Simulation summary

Zr₅RhSb₃ in P6₃/mcm, hexagonal was studied in DFT (PBE), where its theoretical density equals 8.00 g cm⁻³, its ΔE vs. competing phases equals 23 meV/atom, its atomization energy per atom equals 5.72 eV atom⁻¹ and its N(EF) equals 0.93 per eV per atom. TaNiPt in Pmma, orthorhombic was studied in r2SCAN meta-GGA, where its theoretical density equals 16.50 g cm⁻³, its ΔE vs. competing phases equals 14 meV/atom, its atomization energy per atom equals 6.67 eV atom⁻¹ and its N(EF) equals 0.38 per eV per atom.